With PBE0, we obtain for Ba3ZnP2S (P4/mmm, no. 123) (at 1.5 GPa) a calculated minimum vertical band gap of 2.066 eV.
Calculations on a sheet of Sn2PtS4Se2 (+1.6% biaxial strain in its plane) with HSE06@PBE yield a calculated energy band gap of 2.2 eV.
With WC, we obtain for cesium iodide (CsI) (Fm-3m, no. 225) a calculated energy band gap of 4.1 eV. Measurements on CsI (phase not stated) find a band gap of 6.2 eV (Tl-activated, approximate).
With DFT (LDA), we obtain for a nanosheet of Ge2PBr (-1.2% biaxial strain in its plane) an electron affinity χ of 4.7 eV.
With DFT-r2SCAN, we obtain for ordered Hf0.5Ti0.5O2 (P-4m2, no. 115) (on the lattice of HfSnO4) a calculated energy band gap of 2.6 eV. Experimentally, Hf0.5Ti0.5O2 (orthorhombic, Pbcn) has an optical gap of 3.42 eV (film, annealed, indirect allowed transition, XPS Hf:Ti 0.38:0.62, optical absorption).
With PBE+D3(BJ), we obtain for BVCGe (R3m, no. 160) a DOS near EF (about ±0.2 eV) of 0.585 states/eV per atom and an average Fermi velocity of 2.460 10⁵ m/s.
With DFT-PBE, we obtain for Pb2NbRuO6 (P4/mmm, no. 123) (-0.75% biaxial strain in the (001) plane) a magnetic moment of 0.1 μB/atom.
Calculations on Hf2MoN3 (P-3m1, no. 164) with DFT-PBE yield a DOS near EF (about ±0.2 eV) of 0.472 states/eV per atom.
With DFT-PBEsol, we obtain for AlCNi3 (Pm-3m, no. 221) (+4.5% uniaxial strain along [110]) a V/N of 11 A^3/atom.
With PBE+D3(BJ), we obtain for CuZnAlSb2 (Pmmm, no. 47) a total density of states (TDOS) at EF of 0.417 states/eV per atom.
With DFT-PBEsol, we obtain for Ga2AlAs3 (I-4m2, no. 119) a V/N of 23 A^3/atom.
Calculations on ZrCS (C2/m, no. 12) with DFT-PBE yield a shortest bond length from Zr to its first coordination sphere of 2.303 angstrom and a longest Zr–X distance (X = first-shell neighbor) of 2.727 angstrom.
With DFT-r2SCAN, we obtain for TiGe2O6 (C2, no. 5) a lowest Γ-point phonon frequency excluding acoustic modes (imaginary reported as negative) of 97.49 cm-1.
Calculations on gallium antimonate (GaSbO4) (P3121, no. 152) with MACE-MPA-0 (machine-learned potential) yield a ΔHf of -1.6 eV per atom.
With MACE-MPA-0+D3(BJ) (machine-learned potential), we obtain for ordered Mg0.2Cd0.2Zn0.6S (R3m, no. 160) a V/N of 21 A^3/atom.
With rev-vdW-DF2, we obtain for YScInN3 (I4mm, no. 107) (-2% biaxial strain in the (100) plane) a directionally averaged hole effective mass (harmonic mean) of 0.402 m₀.